DFT results

DFT-PBEsol gives the (041) face of manganese aluminium boride MAB phase a surface energy of 2.58 J/m2.
DFT-r2SCAN predicts that the (010) face of orthorhombic AgBaNa (Cmcm) has a surface energy of 0.27 J/m2.
r2SCAN+rVV10 predicts that the (021) face of triclinic Br$_{2}$ClI$_{3}$NbTl (P1) has a surface energy of 0.17 J/m2.
DFT-r2SCAN predicts that the (010) face of monoclinic ordered HgAs$_{1.5}$P$_{0.5}$ (Pc) has a surface energy of 0.44 J/m2.
r2SCAN+U gives the (311) face of cubic Ni$_{6}$O$_{8}$Si (Fm-3m) (remark: may be polar) a surface energy of 1.89 J/m2.
DFT-r2SCAN predicts that the stannite-type Cu2HgSnTe4 (001) surface has a surface energy of 0.29 J/m2.
r2SCAN+rVV10 predicts that the (210) face of orthorhombic Cu$_{3}$PS$_{2}$Se$_{2}$ (Pmn2$_{1}$) has a surface energy of 0.48 J/m2.
DFT-r2SCAN gives the (001) surface of Na4GaAlTa2O10 (Pmc21) a surface energy of 1.44 J/m2.
DFT-r2SCAN gives the (3-1-24) face of rhombohedral Sc$_{7}$Se$_{6}$Te$_{8}$Y$_{6}$ (R-3) a surface energy of 0.48 J/m2.
r2SCAN+U gives the (310) face of tetragonal Mg$_{4}$O$_{5}$V (I4/m) a surface energy of 1.15 J/m2.
DFT-r2SCAN gives the (112) face of tetragonal silicon(IV) sulfide (SiS$_{2}$) (I4$_{1}$22) a surface energy of 0.28 J/m2.
DFT-r2SCAN predicts that the (10-12) face of hexagonal CaO$_{6}$SiTe (P6$_{3}$22) has a surface energy of 1.09 J/m2.